DFT results

monoclinic RbGaSe₃ (space group P2₁/c, no. 14) by r²SCAN+rVV10 -> bulk modulus B0 15 GPa
orthorhombic Ni₆B₅ (space group Pnma, no. 62) by r²SCAN -> bulk modulus B0 275 GPa
Mg14CdZnO16 (space group P4/mmm) by r²SCAN -> bulk modulus B0 166 GPa
tetragonal BaFe₁₀Ge₅ (space group P4/m, no. 83) by r²SCAN -> bulk modulus B0 102 GPa
LiTlBaMgMoO4(PO4)2 (space group P-3) by r²SCAN+rVV10 -> bulk modulus B0 62 GPa
Tl2OsO5 (space group P21/c) by r²SCAN -> bulk modulus B0 18 GPa
orthorhombic BaSc₂Se₄ (space group Cmcm, no. 63) by r²SCAN -> bulk modulus B0 60 GPa
rhombohedral ordered ScTe₀.₅Se₀.₅ (space group R3m, no. 160) by r²SCAN+rVV10 -> bulk modulus B0 81 GPa